DFT results

Calculations on the point defect B_i in monoclinic HfO2 (P2_1/c) (charge +3, C1 symmetry) with HSE06 at r2SCAN's lattice (remark: the structure may be metastable in r2SCAN) yield an average B–O bond length over 2 bonds to the defect B of 1.440 angstrom. With RPBE at r2SCAN's lattice, we obtain for B on Si's site next to S on O's site in α-quartz SiO2 (P3221) (charge +2, C1 symmetry) an average B–O bond length over 2 bonds to the defect B of 1.341 angstrom.